- cubic Zr<sub>3</sub>N<sub>4</sub> [#220]: r²SCAN calculated smallest direct gap 2.046 eV [observed: Zr3N4 (cubic (c-Zr3N4), I-43d): band gap 1.6 eV]
- rhombohedral ZrSn<sub>3</sub>S<sub>8</sub> [#166], uniaxial strain ε = -3% along [0001]: GGA-PBEsol reciprocal of the direction-averaged inverse hole effective mass 0.387 m_0
- tetragonal DyMn<sub>2</sub>Si<sub>2</sub> [#139]: AM05+U calculated bandgap 0.0 eV
- orthorhombic NbMo [#35]: LAK DOS near E<sub>F</sub> (about ±0.2 eV) 0.663 states/eV per atom
- rhombohedral Sn<sub>5</sub>C<sub>3</sub>Ge<sub>2</sub> [#160]: PET-OMAD-S (machine-learned potential) single-crystal elastic constant C11 104.0 GPa, single-crystal elastic constant C12 49.20 GPa, single-crystal elastic constant C13 31.87 GPa, single-crystal elastic constant C33 101.7 GPa, single-crystal elastic constant C44 -16.32 GPa
- tetragonal PbAl<sub>2</sub>SnO<sub>6</sub> [#123], lattice parameters set to PbRu<sub>2</sub>SnO<sub>6</sub> values: PBEsol+U DOS near E<sub>F</sub> (about ±0.2 eV) 0.506 states/eV per atom
- orthorhombic ScTi<sub>3</sub>C<sub>4</sub> [#65], (010) plane strained biaxially by +1.5%: GGA-PBEsol DOS near E<sub>F</sub> (about ±0.2 eV) 0.277 states/eV per atom, strain-induced change in total energy 7.360 meV per atom, direction-averaged in-plane stress σ<sub>ip</sub> (positive for tension) 7.587 GPa
- L12 Pt3In [Pm-3m]: PW91 DOS near E<sub>F</sub> (about ±0.2 eV) 0.778 states/eV per atom, average band velocity magnitude at E<sub>F</sub> 3.856 10⁵ m/s